Calculated properties

Task: estimate the r²SCAN on a learned potential's geometries result for an added oxygen atom in amorphous Ru46W28N26 (averaged over structural models) (remark: a learned potential made the glass; too high, as those sites weren't relaxed in DFT).
Answer: median site energy of the other sites relative to the most stable site 2.23 eV

Task: estimate the r²SCAN on a learned potential's geometries result for an added sulfur atom in amorphous Ru50Ta50 (averaged over structural models) (remark: a learned potential made the glass; too high, as those sites weren't relaxed in DFT).
Answer: median site energy of the other sites relative to the most stable site 2.03 eV

Q: What does r²SCAN on a learned potential's geometries give for an added fluorine atom in amorphous Ta4N (averaged over structural models) (remark: a learned potential made the glass; too high, as those sites weren't relaxed in DFT)?
A: The median site energy of the other sites relative to the most stable site is 2.00 eV.